First-principles data

At the transition-state theory on ωB97M-V//r2SCAN+rVV10 level, the reaction O-H* + LaCp3 → O-La(C5H5)2* + CpH (LaCp3 = tris(cyclopentadienyl)lanthanum) on amorphous HfO2 surface bearing 6.7 OH groups per nm² (A = 1.19 nm², P = 10 Pa) (remark: r2SCAN+rVV10 missed its lab check on sticking probabilities; one patch of a glass that a learned potential made) shows a log₁₀ of the net reaction rate per surface site (s⁻¹) at 150 °C, side reactions ignored of 4.1, a log₁₀ of the net reaction rate per surface site (s⁻¹) at 250 °C, side reactions ignored of 4.1, a log₁₀ of the net reaction rate per surface site (s⁻¹) at 350 °C, side reactions ignored of 4.1 and a log₁₀ of the net reaction rate per surface site (s⁻¹) at 450 °C, side reactions ignored of 4.0.